Task: estimate the DFT (r2SCAN) result for Co substitution for W at the (114)[1-10] symmetric tilt GB in C11b-type WSi2 (solute at its minimum-energy site, area per solute 0.82 nm²).
Answer: nearest Si neighbour distance from the Co solute 2.29 Å, nearest W neighbour distance from the Co solute 2.99 Å, Co solute charge from Bader analysis -0.48 e, atomic magnetic moment of the Co solute, Hirshfeld partitioning 0.00 μ_B and Co solute Voronoi volume 12.7 Å3